AM05 run on Cd5NiO6 (C2/m) finished: density of states within about 0.4 eV of the Fermi level = 0.412 states/eV per atom, spin polarisation near the Fermi level = -37.83 %, largest spin moment on one atom = 1.525 μB
r2SCAN-L run on Al2NbTi2W (I4mm) finished: density of states within about 0.4 eV of the Fermi level = 0.708 states/eV per atom, energy of mixing from Ti3WAl2 and Nb3WAl2 in the P4/mmm structure = -4.721 meV/atom
OFR2 run on Au4Nb5V3 (P1) finished: density of states within about 0.4 eV of the Fermi level = 0.949 states/eV per atom
LDA run on AsCdGePSn (P1) finished: density of states within about 0.4 eV of the Fermi level = 0.122 states/eV per atom